Simulation summary

When an O vacancy next to 2 substitutional N on 2 neighboring O sites, near the interface of amorphous Al$_{2}$O$_{3}$ on amorphous InGaZn$_{4}$O$_{7}$ (d$_{int}$ = 0.1 Å (in a-Al$_{2}$O$_{3}$, from interface #1)) is calculated with TASK (remark: one site in one model; the glass itself may hold the carrier; involves a charge at which two N have bonded as N2 or its anion; the defect moves or rebonds away from this site; includes a wider rearrangement of the stack; the same calculation in HSE06 missed its lab check), the (+6/+5) charge transition level above the a-InGaZn$_{4}$O$_{7}$ VBM is 0.29 eV, the (+5/+4) charge transition level above the a-InGaZn$_{4}$O$_{7}$ VBM is 0.74 eV and the (+5/+3) charge transition level above the a-InGaZn$_{4}$O$_{7}$ VBM is 0.67 eV.
We ran r2SCAN on r2SCAN+rVV10 geometries on a Mo atom (bonded to 4 Ta of the surface) of reacted MoCl5 (split into Mo (on Ta) and 5 × Cl (on Ta)) on clean Ta(110) surface (at a coverage of 0.81/nm²) (remark: other products may be lower) and found that its net Bader charge of the molybdenum atom in the ground state is -0.38 e, its Bader charge of Mo with the core hole (hole charge included) is -0.66 e and its ΔN$_{Bader}$ of the adsorbate (core-hole state minus ground state, overestimates charge transfer) is 1.27.
We ran LAK on r2SCAN geometries on an O atom (bonded to 2 In and 2 Zn; 2.77 Å from the defect) at an O vacancy with one H 2.0 Å away (charge -1; as H on metal; the missing O was bonded to 1 In and 3 Zn; the metals nearest to the vacant site are In at 1.6 Å, Zn at 1.9 Å, Zn at 2.1 Å, Zn at 2.6 Å and Zn at 3.3 Å) in indium zinc oxide (amorphous, 1 In per 1 Zn) (remark: such values missed their lab check; a learned potential made the glass; it may ionize in a larger cell; metals trap two of the electrons, and in HSE06 such forms are almost never as stable as charge +1; the sign means little, as η is near 1) and found that its ¹⁷O QCC (C_Q) is 1.30 MHz.
We ran HISS on a complex of boron at the silicon position and carbon at the silicon position in β-silicon nitride (total magnetic moment 1 μB for q = -2 and 0 μB for q = -3) (remark: the pair isn't bound at some charges; one vibration describes it poorly; such barriers missed their lab check, and real ones can be far lower) and found that its electron capture barrier E$_{b}$ (classical, CCD, initial charge state q = -2) is 0.45 eV, its E$_{b}$ (Marcus), electron capture, q = -2 is 0.12 eV and its activation barrier for capture of a hole at charge -3, Marcus model is 0.79 eV.
When an O atom (bonded to 3 Ga; 3.94 Å from the defect) at an O vacancy holding one H (charge -1; as H on metal; the missing O was bonded to 3 Ga; nearest metals Ga at 1.6 Å, Ga at 1.7 Å, Ga at 2.2 Å, Ga at 3.2 Å and Ga at 3.3 Å) in amorphous Ga-Zn oxide (Ga:Zn = 5:1) is calculated with r²SCAN (remark: not checked against measurements; a learned potential made the glass; metals trap two of the electrons; without the cell's charged background, about 0.2 eV higher per unit of positive charge; with the core hole its sign may differ), the initial-state oxygen 1s core-electron binding energy minus its mean value in the film without defects is 0.03 eV and the O 1s binding energy shift without final-state effects, relative to the same atom in the absence of the defect is -0.03 eV.
We ran r²SCAN on vacancy-mediated beryllium diffusion in molybdenum monocarbide in P$\bar{6}$m2 (substitutional on the C site, paired with V_C) (remark: not checked against measurements; activation energies built on it missed their lab check) and found that its in-plane migration barrier, (001) plane is 2.53 eV, its upper-bound activation energy for migration in three dimensions is 4.26 eV and its highest transition-state energy among the impurity hops, referenced to the ground-state impurity–vacancy complex is 0.90 eV.
We ran PBEsol ΔSCF on r2SCAN+rVV10 geometries on a surface Ga atom (bonded to 3 N, and to O of the adsorbate; level with the adsorbate-free surface's top heavy atom) beside intact adsorbed O2 on clean (10$\bar{1}$0)-oriented GaN surface (at a coverage of 1.01/nm²) (remark: its lab check passed, but had no case like this) and found that its Ga 2p3/2 binding energy shift relative to the substrate peak is 0.45 eV.
We ran r²SCAN on Co on Ti's site at the coherent twin boundary through the cations on (111) in TiN in Fm-3m (remark: not checked against measurements) and found that its E$_{seg}$ at the site nearest the fault plane, negative for binding is 0.484 eV, its segregation energy at the lowest-energy site near the fault (negative = bound) is 0.055 eV and its Δγ per 1% of sites (dilute random solution estimate) is 11.5 mJ/m².
When a bilayer of H-WSeTe (Se-W-Te from the bottom) on H-WSeTe (Te-W-Se from the bottom) midway between AbA BcB and AbA CaC stacking (bottom-up stacking notation, uppercase anions) is calculated with r2SCAN+rVV10 (remark: not checked against measurements), the energy measured from that of the AbA BcB registry is 17.41 meV per unit cell and the distance from the top atomic plane of the lower layer to the bottom atomic plane of the upper layer is 3.314 Å.
When CH3CH2OH adsorbed on Ir(111) precovered with 7.8 CO per nm² (1.03 nm² cell) is calculated with rev-vdW-DF2 (remark: the layer rearranges into a higher form than its reference, and a lower one may exist), the net charge of the adsorbed species by Bader analysis is 0.13 e, the work-function difference between the surface with and without the adsorbate is -0.66 eV and the highest unscaled harmonic adsorbate frequency ω$_{max}$ is 3557 1/cm.
We ran RPBE//rev-vdW-DF2 on the dissociation step *CH$_{3}$NCH$_{2}$ → *CH$_{3}$N + *CH$_{2}$ on the (110) facet of CoSi$_{2}$ terminated by both Co and Si and found that its activation energy from the adsorbed reactant is 1.06 eV and its E$_{TS}$ − E(gas-phase reactant) is -0.07 eV.
We ran r2SCAN ΔSCF on r2SCAN+rVV10 geometries on a Ga atom (in C2H6Ga; bonded to 2 C, and to F and O of the surface) of reacted GaMe3 (split into C2H6Ga (on F and O) and CH3 (on Zn)) on fluorinated wurtzite ZnO(10-10), with 11.9 F per nm² (coverage 0.75 per nm²) (remark: not checked against measurements; the surface is metastable, as it has a lower form; other products may be lower) and found that its shift in gallium 2p3/2 core-electron binding energy (ΔCEBE) from Ga bonded to 3 C in the free Ga(CH₃)₃ molecule is 0.40 eV, its initial-state Ga 2p3/2 chemical shift relative to Ga bonded to 3 C in gaseous trimethylgallium (GaMe3) is 1.33 eV and its final-state (screening) contribution to the Ga 2p3/2 core-level shift relative to Ga bonded to 3 C in gaseous GaMe3 is -0.93 eV.
We ran HSE06 ΔSCF on r2SCAN+rVV10 geometries on a C atom (in C2H5Ga; bonded to 3 H and C) of the adsorbed product of the step O-H* + O-GaEt2* → (O)2GaEt* + C2H6 (earlier: GaEt3 binds at O-H and loses Et as C2H6) on hydroxylated rutile SnO$_{2}$(110) slab, 4.7 terminal OH and 4.7 μ-OH per nm² (at a coverage of 0.78/nm²) (remark: not checked against measurements; the product may have lower forms) and found that its C 1s BE shift from TEGa vapor (reference atom: C bonded to 3 H and C) is -0.74 eV.
When the ligand transfer F* + B(CH3)3 → CH3* + BF(CH3)2, which hands CH3 to a top Si atom (originally bonded to 3 O and 1 F) on F-covered amorphous SiO$_{2}$ (4.1 F atoms/nm²) (A = 1.45 nm² per surface cell) is calculated with transition-state theory on RPBE//r2SCAN+rVV10 (remark: r2SCAN+rVV10 missed its lab check on barriers; one patch of a glass that a learned potential made; the surface is metastable, as it has a lower form), the lg(r/s⁻¹) per free surface site at 150 °C, starting from the gas at a pressure of 1 Torr is -27.6, the lg(r/s⁻¹) per free surface site at 250 °C, starting from the gas at a pressure of 1 Torr is -22.4 and the lg(r/s⁻¹) per free surface site at 350 °C, starting from the gas at a pressure of 1 Torr is -18.8.
We ran PBEsol ΔSCF on HSE06 geometries on an O atom (bonded to 1 Ga at 1.80 Å and 2 Zn at 1.91 to 2.00 Å; 0.8 Å from the defect's centre; 2.6 Å into the amorphous InGaZn4O7 from the interface) at an O vacancy (charge +2; 2.0 Å into the amorphous InGaZn4O7 from the interface) in a stack of HfO$_{2}$ on InGaZn$_{4}$O$_{7}$ (both amorphous) (remark: atoms' shifts narrowly missed their lab check; one small model of the interface; includes a wider rearrangement of the stack; atoms move off their sites) and found that its O 1s core-level shift with respect to the mean binding energy in the interior of a-InGaZn$_{4}$O$_{7}$ without the defect is 0.61 eV, its O 1s binding energy shift due to initial-state effects, relative to the line averaged over the interior of the amorphous InGaZn$_{4}$O$_{7}$ before the defect is introduced is 0.35 eV and its final-state contribution to the O 1s core-level shift relative to the mean line inside defect-free amorphous InGaZn$_{4}$O$_{7}$ is 0.26 eV.
When a parallel bilayer of H-WTe2 on SnS2 in AbC BcB stacking (stacking listed bottom to top, anions in uppercase, layers strained to a common in-plane lattice constant) is calculated with optB86b-vdW (remark: not checked against measurements; rough, as the gap is nearly or fully closed), the E$_{VBM}$ − E$_{vac}$ (top side) is -4.942 eV and the energy of the conduction band bottom with the top-side vacuum level set to zero is -4.929 eV.
We ran LAK on r2SCAN geometries on an O atom (bonded to 2 In and 2 Ga; 3.62 Å from the defect) at interstitial H (charge -1; as a hydroxyl; nearest metals In at 2.4 Å, Ga at 2.4 Å, In at 2.6 Å, In at 2.6 Å and In at 3.1 Å) in indium gallium oxide (amorphous, 2 In per 1 Ga) (remark: such values missed their lab check; a learned potential made the glass; metals trap two of the electrons, and in HSE06 such forms are almost never as stable as charge +1; includes a lasting rearrangement of the glass) and found that its ¹⁷O QCC (C_Q) is 3.02 MHz.
When interstitial F at the coincidence interface of tetragonal MoSi2(110) with bcc Ta(110) (areal solute density 1/1.06 nm⁻², commensurate 3:7 surface cells, θ = 24.7°, ε(Ta) = 1.4%, -3.1%) is calculated with GGA-PBEsol (remark: not checked against measurements; an idealized interface, with no sites tried inside the Ta), the minimum segregation energy over all sites, referenced to an interstitial site in bulk MoSi$_{2}$ (negative = attractive) is -4.01 eV.
We ran HSE06 on r2SCAN geometries on an O atom (bonded to 3 In and 2 Zn at 2.11 to 2.32 Å) in amorphous In-Zn oxide (In:Zn = 1:2) (defect-free, quenched sample 5) (remark: such values missed their lab check; a learned potential made the glass) and found that its ¹⁷O QCC (C_Q) is -2.35 MHz.
When the reaction Al(CH3CH(CH2)CH3)(Me-amd)* → Al(CH3CH(CH2)CH3)* + Me-amd* on Al-terminated NiAl(100) (Me-amd: N,N'-dimethylacetamidinate) is calculated with harmonic transition-state theory on rev-vdW-DF2 (remark: this method missed its lab check on barriers; DFT didn't follow the whole path), the log10(k$_{f}$/s⁻¹) at 200 °C is 4.9, the log10(k$_{f}$/s⁻¹) at 300 °C is 6.3, the log10(k$_{f}$/s⁻¹) at 400 °C is 7.4 and the log10 of the reverse rate coefficient in s⁻¹ per surface site at 300 °C, for unit coverages of the reacting species is 4.2.
When an intact Ge–O bond near the interface between HfO$_{2}$ and Ge(001) (0.0 Å into the Ge from interface 1, the upper (001) face of Ge against HfO2, total charge 0, reaction: Ge-O + H2 → Ge-H + H-O) is calculated with RPBE (remark: one path at one site in one model; the bonds that change differ from those named; an end point may not be fully relaxed; not checked against measurements), the E$_{IS}$ relative to neutral site + H$_{2}$(g) is 0.61 eV, the transition-state energy, E$_{TS}$, with the bare neutral site and H$_{2}$ in the gas phase as the energy zero is 2.17 eV and the final-state energy on the reaction path, measured from the unreacted neutral site and isolated H$_{2}$ is 0.68 eV.
We ran r2SCAN on r2SCAN+rVV10 geometries on a surface Co atom (bonded to 9 Co, and to S of the adsorbate; 0.1 Å above the adsorbate-free surface's top heavy atom; one of 3 alike) beside reacted COS (split into CO (on Co) and S (on Co)) on clean Co(0001) surface (at a coverage of 1.19/nm²) (remark: other products may be lower) and found that its net Bader charge of the cobalt atom in the ground state is 0.10 e, its Bader charge of Co with the core hole (hole charge included) is -0.02 e, its Co atomic spin moment (ground state) is 1.74 μ_B and its local spin moment of Co in the presence of the core hole is 0.41 μ_B.
We ran HSE06 on a complex of hafnium at the gallium position and nitrogen at the oxygen position in beta-gallium oxide (most favourable atomic arrangement for each defect charge) (remark: the pair may not be bound; not checked against measurements) and found that its minimum eigenvalue of the elastic dipole tensor P(q = +2), electron chemical potential at the VBM (positive for a defect that expands the host) is -0.2 eV, its intermediate principal value of the elastic dipole tensor (positive = expansive) for charge state +2, Fermi level at the VBM is 15.9 eV and its largest principal value of the elastic dipole tensor in charge state +2 with the Fermi level at the VBM (positive for lattice expansion) is 17.8 eV.
We ran LC-ωPBE-D3(BJ)/SMD//B3LYP-D4 with no outer waters and a literature proton hydration energy on the aqueous equilibrium [Zn(C3H4N2)2(H2O)4]²⁺ ⇌ [Zn(C3H4N2)2(OH)(H2O)]⁺ + 2 H2O + H⁺ (ligand, in any protonation state: imidazole) (remark: the same calculation in ωB97M-V/SMD missed its lab check; the method's mean absolute error on like measurements is 4.1 log units) and found that its pKa (25 °C) is 4.1.
We ran RPBE on r2SCAN geometries on vacancy-mediated vanadium diffusion in hafnium diboride in P6/mmm (substitutional on the Hf site, paired with V_Hf) (remark: the same calculation in r2SCAN missed its lab check; may not be converged with the cell's size) and found that its activation energy of diffusion at a fixed vacancy concentration is 5.47 eV.
When the 78 O atoms in indium zinc oxide (amorphous, 1 In per 5 Zn) (defect-free quenched configuration #4) is calculated with HSE06 on r2SCAN geometries (remark: such values missed their lab check; a learned potential made the glass), the mean absolute ¹⁷O quadrupolar coupling constant C_Q over all sites is 2.58 MHz, the average absolute nuclear quadrupole coupling constant (C_Q) of ¹⁷O for the 4 sites with 3-fold metal coordination is 4.15 MHz and the average absolute nuclear quadrupole coupling constant (C_Q) of ¹⁷O for the 72 sites with 4-fold metal coordination is 2.51 MHz.
We ran rev-vdW-DF2 on the reaction Al(N(CH3)2)(dmap)* → Al(dmap)* + N(CH3)2* on Al-terminated Ni2Al3(10-11) (dmap: 1-dimethylamino-2-propoxide) and found that its d$_{TS}$(Al-N), breaking bond is 3.00 Å, its abs(ν$_{imag}$) at the TS, rigid slab is 119 1/cm, its q$_{ads}$(TS), net Bader charge is -1.10 e and its ZPE(TS) − ZPE(reactant state) is -0.06 eV.
We ran r2SCAN+rVV10 on the band of the Ru-O stretch of O bonded to C and Ru (one mode per cell) at the reacting site after the step CoCp(CO)2 → Co(C5H5)(CO)* + CO* on clean Ru(0001) surface (A$_{cell}$ = 1.0 nm²) (remark: the product may have lower forms) and found that its ⟨d⟩ of the stretching bonds is 2.195 Å, its bond-projected interatomic force constant in Cartesian coordinates is 5.6 eV/Å² and its contribution of the assigned motion to the band is 74 %.
We ran r²SCAN on an O atom (bonded to 1 In and 3 Zn; 3.79 Å from the defect) at interstitial H (charge -1; as a hydroxyl; nearest metals Ga at 2.3 Å, Zn at 2.4 Å, In at 3.0 Å, Ga at 3.1 Å and In at 3.1 Å) in amorphous InGaZnO_x (In/Ga/Zn molar ratio 1/1/2) (remark: not checked against measurements; a learned potential made the glass; it may ionize in a larger cell; metals trap two of the electrons, and in HSE06 such forms are almost never as stable as charge +1; without the cell's charged background, about 0.2 eV higher per unit of positive charge; with the core hole its sign may differ) and found that its initial-state oxygen 1s core-electron binding energy minus its mean value in the film without defects is -0.38 eV and its O 1s binding energy shift without final-state effects, relative to the same atom in the absence of the defect is -0.48 eV.
We ran r2SCAN+rVV10 on the reaction Cr* + 3 F* + CH4(g) → Cr vacancy + CrF2(CH3)(g) + HF(g) at a top Cr atom (originally bonded to 5 F) on 5-coordinated surface site of CrF$_{3}$ (01$\bar{1}$2) (A = 1.27 nm² per surface cell) (remark: this method missed its lab check on which materials etch; includes a rearrangement of the surface) and found that its ΔE$_{overall}$ per atom removed is 7.69 eV.
We ran ωB97M-V/C-PCM//B3LYP-D4 on the breaking of the Si-O bond in Si(OH)$_{3}$-OH with H$_{2}$PO$_{4}$⁻ as the aqueous etching species (3 additional explicit water molecules, 1 M etchant, associative mechanism) (remark: this method missed its lab check) and found that its Gibbs energy ΔG of the Si–O bond-breaking transition state TS3 at 25 °C referenced to infinitely separated reactants is 48.2 kJ mol⁻¹.
When an ordered monolayer of the amine C10H6F17N (R-NH2 → RNH2*, R = 1H,1H,2H,2H-perfluorodecyl) on bare Ni(111) surface (1-molecule cell, 2.4 molecules/nm²) is calculated with rev-vdW-DF2 (remark: this kind of calculation missed its lab check), the monolayer thickness (top atom of the uncoated surface to top atom of the molecules, excluding H) is 10.4 Å.